compound & system & theory & remark & mean optical permittivity \\
\hline
(Ga, Ta)-codoped t-ZrO2 (P42/nmc) with dopants on 3.12% and 3.12% of cation sites, respectively & stress-free, one quasi-random Zr30GaTaO64 cell & DFT (PBEsol) & not checked against measurements & 5.57 \\
Al-doped, O-deficient tetragonal HfO2 (P42/nmc) with Al on 6.25% of cation sites and compensating vacancies on 1.56% of O sites & clamped to the polar phase's (111) plane at +1% biaxial strain, in its own lowest orientation, one quasi-random Hf30Al2O63 cell & r²SCAN+rVV10 & not checked against measurements; the tetragonal cell is distorted, and is tetragonal only on average & 4.61 \\
(Sc, Ta)-codoped t-Hf0.5Zr0.5O2 (P42/nmc) with dopants on 6.25% and 6.25% of cation sites, respectively & stress-free, one quasi-random Hf14Zr14Sc2Ta2O64 cell & r²SCAN+rVV10 & not checked against measurements & 4.96 \\
Ga-doped, O-deficient tetragonal ZrO2 (P42/nmc) with Ga on 6.25% of cation sites and compensating vacancies on 1.56% of O sites & clamped to the polar phase's (001) plane at -1% biaxial strain, in its own lowest orientation, one quasi-random Zr30Ga2O63 cell & r2SCAN meta-GGA & not checked against measurements & 4.99 \\
Pca2_1 ZrO2:(Al,Ti) with 12.5% Al and 6.25% Ti on the cation sublattice and 3.12% charge-compensating V_O on the O sublattice & stress-free, one quasi-random Zr26Al4Ti2O62 cell & r²SCAN+rVV10 & not checked against measurements & 4.85 \\
monoclinic P21/c ZrO2 with 12.5% of the cation sites substituted by Ta and 3.12% left vacant for charge compensation & stress-free, one quasi-random Zr27Ta4O64 cell & DFT-LDA & not checked against measurements & 5.35 \\
Ge-doped m-Hf0.5Zr0.5O2 (P21/c), 3.12 cat% Ge & stress-free, one quasi-random Zr16Hf15GeO64 cell & r2SCAN meta-GGA & not checked against measurements & 4.69 \\
tetragonal (P42/nmc) Hf0.5Zr0.5O2 with Mg on 3.12% of the cation sites and compensating vacancies on 1.56% of the O sites & clamped to the polar phase's (001) plane at 0% biaxial strain, in its own lowest orientation, one quasi-random Zr16Hf15MgO63 cell & DFT (PBEsol) & not checked against measurements; the cell is held, and may deform if free & 5.27 \\
Gd-doped, O-deficient tetragonal HfO2 (P42/nmc) with Gd on 6.25% of cation sites and compensating vacancies on 1.56% of O sites & clamped to the polar phase's (111) plane at 0% biaxial strain, in its own lowest orientation, one quasi-random Hf30Gd2O63 cell & DFT (PBEsol) & not checked against measurements; the tetragonal cell is distorted, and is tetragonal only on average & 5.10 \\
polar orthorhombic (Pca21) Hf0.5Zr0.5O2 with Y on 6.25% of the cation sites and F on 3.12% of the anion sites & stress-free, one quasi-random Hf15Zr15Y2O62F2 cell & r²SCAN+rVV10 & not checked against measurements & 4.78 \\
polar orthorhombic (Pca21) HfO2 with Sn on 18.8% of the cation sites & stress-free, one quasi-random Hf26Sn6O64 cell & r2SCAN meta-GGA & not checked against measurements & 4.65 \\
monoclinic (P21/c) Hf0.5Zr0.5O2 with Be on 3.12% of the cation sites and compensating vacancies on 1.56% of the O sites & stress-free, one quasi-random Zr16Hf15BeO63 cell & r2SCAN meta-GGA & not checked against measurements & 4.63 \\